When LiK3Br4 [R-3c] (element: Li) is calculated with BSE on r2SCAN, the depth of the Li K edge's first peak under the conduction band by the Bethe-Salpeter equation is 2.4 eV and the linear dichroism of the Li K edge is 22.00 Mb.